- Cs2Ge2Br3I3 (Cm), -1.2% biaxial strain in the (001) plane: LDA hole conductivity effective mass (directional harmonic mean) 0.057 m_e
- Mo6InS8 (R-3), -2.25% biaxial strain in the (0001) plane, other dimensions held: RPBE (remark: doubtful) DOS within ~0.4 eV of EF 0.470 states/eV per atom
- WTe2, two-dimensional structure: r²SCAN calculated lowest direct band-gap energy E_dir 1.124 eV
- cubic SrTiO3, (001) biaxial strain, ε∥ = +4.5%, ε⊥ = 0: PET-OMAD-S (machine-learned potential) strain energy 55.39 meV/atom, half-trace of the in-plane stress tensor (compression negative) 15.02 GPa
- HgCd4S3Se2 (R3m): Stillinger-Weber (force field) bulk modulus 58 GPa
- NiCuAl (Cm), +1.2% uniaxial strain along [001]: MACE-MPA-0 (machine-learned potential) strain energy 0.443 meV/atom, σ (uniaxial, tension positive) 0.879 GPa
- Ca2HfVO6 (P4/mmm): r²SCAN (remark: doubtful: it includes the strain energy of another functional's geometry) heat of formation -3.18 eV atom⁻¹
- ordered Sc0.75Al0.25N (C2/m): r²SCANh calculated energy gap 1.35 eV